[DFT-PBEsol] Hf₃Mn₂Ag intermetallic in P4/mmm, pressure: 5 GPa: reflectance (589 nm) = 54.60 %, refractive index at 589 nm = 3.909, k at 589 nm = 3.216, refractive index at 193 nm = 1.420, k at 193 nm = 2.556
[DFT-PBEsol] NiAu2 in Cmmm, Amm2 order (remark: doubtful: it relaxed to a cell whose proportions differ from the given one's by over 8%): reflectance (589 nm) = 60.53 %, refractive index at 589 nm = 2.734, k at 589 nm = 3.710, refractive index at 193 nm = 1.507, k at 193 nm = 1.598
[DFT-PBEsol] simple cubic barium bismuth oxide, pressure: 6 GPa: reflectance (589 nm) = 2.895 %, refractive index at 589 nm = 1.402, k at 589 nm = 0.076, refractive index at 193 nm = 2.383, k at 193 nm = 1.102
[DFT-PBEsol] wurtz-stannite CZGeSe: reflectance (589 nm) = 31.14 %, refractive index at 589 nm = 3.284, k at 589 nm = 0.852, refractive index at 193 nm = 1.861, k at 193 nm = 2.141
[DFT-PBEsol] Co₃GePdSi₃ in R3, pressure: 20 GPa: reflectance (589 nm) = 46.95 %, refractive index at 589 nm = 3.905, k at 589 nm = 2.320, refractive index at 193 nm = 2.397, k at 193 nm = 2.623
[DFT (r2SCAN)] iridium germanide (IrGe) in Pnma, pressure: 6 GPa: reflectance (589 nm) = 40.51 %, refractive index at 589 nm = 3.545, k at 589 nm = 1.783, refractive index at 193 nm = 2.577, k at 193 nm = 2.419
[MS-B86bl] GaSb3S3Te3 in Pm, -1.5% uniaxial strain along [010], other dimensions held: reflectance (589 nm) = 55.29 %, refractive index at 589 nm = 4.524, k at 589 nm = 3.155, refractive index at 193 nm = 1.271, k at 193 nm = 1.782
[DFT-PBEsol] Ti₃NbAl₁₂ intermetallic in Im3̄m: reflectance (589 nm) = 48.10 %, refractive index at 589 nm = 2.876, k at 589 nm = 2.672, refractive index at 193 nm = 0.908, k at 193 nm = 3.208
[DFT-PBEsol] MnB4 in Pnnm, +0.75% uniaxial strain along [100]: reflectance (589 nm) = 40.46 %, refractive index at 589 nm = 4.206, k at 589 nm = 1.075, refractive index at 193 nm = 2.174, k at 193 nm = 1.816
[DFT (r2SCAN)] Cd3MgS3Te in Amm2: reflectance (589 nm) = 26.69 %, refractive index at 589 nm = 3.122, k at 589 nm = 0.209, refractive index at 193 nm = 1.788, k at 193 nm = 2.026
[DFT-PBEsol] Cu6SiGe in Pmm2, -2% uniaxial strain along [100]: reflectance (589 nm) = 52.40 %, refractive index at 589 nm = 3.037, k at 589 nm = 3.037, refractive index at 193 nm = 1.399, k at 193 nm = 2.081
[DFT-PBEsol] Pt₄NiCu₅ intermetallic in P4/mmm: reflectance (589 nm) = 63.81 %, refractive index at 589 nm = 2.208, k at 589 nm = 3.757, refractive index at 193 nm = 1.373, k at 193 nm = 1.615
[DFT (r2SCAN)] FeTi2Si2 in C2/m: reflectance (589 nm) = 53.08 %, refractive index at 589 nm = 3.267, refractive index at 193 nm = 2.025, k at 193 nm = 2.035
[DFT (r2SCAN)] BiAlH6 in Fm-3m: reflectance (589 nm) = 40.39 %, k at 589 nm = 0.654, refractive index at 193 nm = 0.835
[DFT-PBEsol] SrSnZnSb2 in Cmc21: reflectance (589 nm) = 58.24 %, refractive index at 589 nm = 4.106, k at 589 nm = 3.642, refractive index at 193 nm = 0.557, k at 193 nm = 2.086
[DFT (r2SCAN)] Ru₂RhNi₂Ga₅ intermetallic in R3̄m, +1% strain along the [0001] axis, no transverse cell relaxation: reflectance (589 nm) = 48.04 %, refractive index at 589 nm = 2.727, k at 589 nm = 2.665, refractive index at 193 nm = 2.508, k at 193 nm = 2.214